DFT results

Crystal & Symmetry & System & Theory & Remark & Result \\
\hline
Heusler AlNi$_2$Ta & - & - & LDA & - & density of states within about 0.4 eV of the Fermi energy 0.595 states/eV per atom \\
YNi2Si2 & P4/nmm & - & r2SCAN-L & - & density of states within about 0.4 eV of the Fermi energy 0.509 states/eV per atom \\
Mo$_4$Ta & I4/m & - & LDA & - & density of states within about 0.4 eV of the Fermi energy 0.527 states/eV per atom \\
CuAl2-type In$_2$Ag & - & - & vdW-DF3-opt1 & - & density of states within about 0.4 eV of the Fermi energy 0.400 states/eV per atom \\
tetragonal Ti$_2$Tc$_2$NiPdAl$_2$ & P$\bar{4}$m2 & 1 + 1 superlattice & PBEsol & doubtful: the average over energy may be far from the value at the Fermi level itself, and can even change the other way & density of states within about 0.4 eV of the Fermi energy 0.369 states/eV per atom \\
Pd$_2$FeMg & Pmmm & - & MS-PBEl & not the ground state & density of states within about 0.4 eV of the Fermi energy 0.556 states/eV per atom; spin polarization near E$_F$ -58.03 %; maximum local spin moment 3.206 μB \\
Au$_2$TiSc & Pmm2 & superlattice period 1 + 1 & rMS-RPBEl & - & density of states within about 0.4 eV of the Fermi energy 0.883 states/eV per atom; spin polarization near E$_F$ 26.74 %; maximum local spin moment 1.078 μB \\
RhNiTa$_2$ & P2/m & superlattice period 2 + 2 & LDA & - & density of states within about 0.4 eV of the Fermi energy 0.944 states/eV per atom \\
RhMo$_3$ & Pm$\bar{3}$n & - & rMS-RPBEl & - & density of states within about 0.4 eV of the Fermi energy 1.155 states/eV per atom \\
Al$_2$RuCu & P4/mmm & superlattice period 3 + 3 & HSE06 & - & density of states within about 0.4 eV of the Fermi energy 0.257 states/eV per atom \\
MgAgSc$_2$ & Cmcm & - & HSE06 & - & density of states within about 0.4 eV of the Fermi energy 0.587 states/eV per atom \\
AuAgTi$_6$ & Pm$\bar{3}$ & superlattice period 1 + 1 & PBEsol & - & density of states within about 0.4 eV of the Fermi energy 1.162 states/eV per atom \\
ZnNb$_3$ & Pm$\bar{3}$n & - & PBEsol & - & density of states within about 0.4 eV of the Fermi energy 1.270 states/eV per atom \\
TiRh3 & Pm-3m & - & PBEsol & - & density of states within about 0.4 eV of the Fermi energy 0.891 states/eV per atom \\
Al$_2$Ag$_4$SrBa & C2/m & superlattice period 2 + 2 & PBEsol & - & density of states within about 0.4 eV of the Fermi energy 0.556 states/eV per atom \\
UCaSi$_4$ & Pmma & superlattice period 2 + 2 & PBEsol+SOC & not the ground state & density of states within about 0.4 eV of the Fermi energy 1.035 states/eV per atom; maximum local spin moment 0.943 μB; maximum absolute local orbital moment 1.228 μB \\
ScSmAs$_2$ & R$\bar{3}$m & - & PBEsol+SOC & - & density of states within about 0.4 eV of the Fermi energy 1.950 states/eV per atom; maximum local spin moment 5.207 μB; maximum absolute local orbital moment 2.196 μB \\
NbSiC2 & Pmc21 & - & PBEsol & - & density of states within about 0.4 eV of the Fermi energy 0.383 states/eV per atom \\
Zr4CuAs & P4/mcc & - & MS-B86bl & - & density of states within about 0.4 eV of the Fermi energy 0.897 states/eV per atom \\
Bi$_2$In$_4$NiCuPd$_2$ & P3m1 & superlattice period 1 + 1 & MS2 & - & density of states within about 0.4 eV of the Fermi energy 0.429 states/eV per atom \\
B11 TiAg & P4/nmm & - & r2SCAN & doubtful: the average over energy may be far from the value at the Fermi level itself, and can even change the other way & density of states within about 0.4 eV of the Fermi energy 0.518 states/eV per atom \\
Sc$_2$C & Fd$\bar{3}$m & - & PBEsol & - & density of states within about 0.4 eV of the Fermi energy 0.799 states/eV per atom \\
Ti2Si & I4/mcm & - & r2SCAN+SOC & - & density of states within about 0.4 eV of the Fermi energy 0.561 states/eV per atom \\
RuTaGe & Pnma & - & HISS & - & density of states within about 0.4 eV of the Fermi energy 0.404 states/eV per atom \\
Cd$_2$Au$_2$ScY & P4mm & superlattice period 2 + 2 & PBEsol & - & density of states within about 0.4 eV of the Fermi energy 0.495 states/eV per atom \\
1T-NbS$_2$ & P$\bar{3}$m1 & - & rVV10 & - & density of states within about 0.4 eV of the Fermi energy 0.557 states/eV per atom \\
RhCoLa$_2$Sr$_2$ & C2/m & superlattice period 2 + 2 & AM05 & - & density of states within about 0.4 eV of the Fermi energy 1.034 states/eV per atom \\
tetragonal GeP & - & - & LDA & - & density of states within about 0.4 eV of the Fermi energy 0.215 states/eV per atom \\
Ir$_5$Mn & Cmmm & - & r2SCAN & - & density of states within about 0.4 eV of the Fermi energy 0.829 states/eV per atom; spin polarization near E$_F$ 28.22 %; maximum local spin moment 3.225 μB \\
AlWNbTa & P4mm & superlattice period 1 + 1 & r2SCAN & - & density of states within about 0.4 eV of the Fermi energy 0.572 states/eV per atom \\
NbAgIrCu & Pmmm & - & PBEsol & - & density of states within about 0.4 eV of the Fermi energy 0.817 states/eV per atom \\
AuCuTi & P6/mmm & superlattice period 1 + 1 & WC & - & density of states within about 0.4 eV of the Fermi energy 0.741 states/eV per atom \\